First-principles data

ωB97M-V//ωB97X-D3(BJ) gives the gas-phase dissociative ionization e⁻ + AsCl2(SMe) → AsCl(SMe)⁺ + Cl + 2 e⁻ (remark: not checked against measurements) a thermochemical threshold energy at 0 K of 10.79 eV. r²SCAN gives an O atom (bonded to 2 In, 1 Ga and 1 Zn; 3.89 Å from the defect) at interstitial H (charge -1; as H on metal; nearest metals In at 1.9 Å, In at 2.0 Å, In at 3.6 Å, In at 3.7 Å and In at 3.7 Å) in a-InGaZnO4 (low density, 5.53 g/cc) (remark: not checked against measurements; a learned potential made the glass; usually not the lowest form at this charge; without the cell's charged background, about 0.2 eV higher per unit of positive charge; with the core hole its sign may differ) an initial-state O 1s binding-energy shift (relative to its element's mean in the defect-free film) of -0.07 eV and an initial-state O 1s binding-energy shift (relative to the same atom without the defect) of -0.04 eV. scalar-relativistic CCSD(T) gives the niobium–antimony neutral-atom pair in isolation (lowest electronic state found, relative to the separate atoms) (remark: not checked against measurements) an interaction energy (0.4 Å apart) of 5678.7 eV, an interaction energy (0.45 Å apart) of 4062.2 eV, an interaction energy (0.5 Å apart) of 3014.6 eV, an interaction energy (0.6 Å apart) of 1740.1 eV, an interaction energy (0.7 Å apart) of 1019.0 eV and an interaction energy (0.8 Å apart) of 604.9 eV. LAK on r2SCAN geometries gives a Ga atom (neighbours O at 1.87, 1.88, 1.88, 1.93 and 2.11 Å; nearest metal Ga at 3.12 Å; 5.09 Å from the defect) at an O vacancy holding one H (charge 0; as H on metal; the missing O was bonded to 3 In and 1 Ga; nearest metals In at 1.6 Å, Ga at 2.2 Å, In at 2.3 Å, In at 3.3 Å and Ga at 3.6 Å) in non-crystalline In-Ga oxide of metal composition In:Ga = 1:1 (remark: not checked against measurements; a learned potential made the glass; the isotropic part lacks core polarization; this form is never the stable one in HSE06) an isotropic ⁶⁹Ga hyperfine coupling of 25.0 MHz, a principal ⁶⁹Ga hyperfine value (smallest in size) of 23.0 MHz, a principal ⁶⁹Ga hyperfine value (middle in size) of 23.3 MHz and a principal ⁶⁹Ga hyperfine value (largest in size) of 28.8 MHz. LAK on r2SCAN geometries gives an In atom (bonded to 5 O; 2.36 Å from the defect) at an O vacancy (charge +2; the missing O was bonded to 1 In, 1 Ga and 2 Zn; nearest metals Zn at 1.9 Å, In at 2.4 Å, Zn at 2.8 Å, Ga at 2.8 Å and Ga at 3.6 Å) in amorphous 2:1:1 indium-gallium-zinc oxide (remark: such values missed their lab check, which had only other elements; a learned potential made the glass; includes a lasting rearrangement of the glass; the sign means little, as η is near 1) a quadrupole coupling C_Q of ¹¹⁵In of 245 MHz. PBE0-D3(BJ) predicts that the gas-phase reaction TiCl4(NCMe) → TiCl4 + MeCN (NCMe: acetonitrile) has a Ti-N distance to the leaving ligand in the reactant of 2.267 Å, a total Wiberg-Mayer bond order to the leaving ligand of 0.27, a relaxed force constant of the bond that breaks of 60 N/m, a Bader charge on the leaving ligand in the reactant of 0.05 e and an electronic dissociation energy to unrelaxed fragments of 79 kJ/mol. one-shot HSE06 on r2SCAN+rVV10 orbitals and geometries gives a t-HfO2 (101) slab in vacuum (P42/nmc, 2 cation layers) (indexed on a 3.6 × 3.6 × 5.2 Å cell, in-plane lattice relaxed, with areas as cut, bare) (remark: not checked against measurements; the film left that phase as it relaxed, and what it became depends on the search) an excess energy per surface area (mean of both faces, relative to the crystal) of 0.756 J/m² and an energy relative to the bulk monoclinic (P21/c) phase of 682.7 meV per cation. r2SCAN+rVV10 gives a polar o-phase (Pca21) ZrO2 (001) film with 6 layers of metal ions and vacuum on both sides (polar axis c, 1×2 cell, with 1 × (OH⁻ added on the positive face and H⁺ added on the negative face) per 53 Å² cell) (remark: not checked against measurements; includes the effect of the field from its faces' net charge) an excess energy per surface area (mean of both faces, relative to the crystal and free H2O at 0 K) of 1.682 J/m² and an energy relative to the bulk monoclinic (P21/c) phase and free H2O at 0 K of 501.9 meV per cation.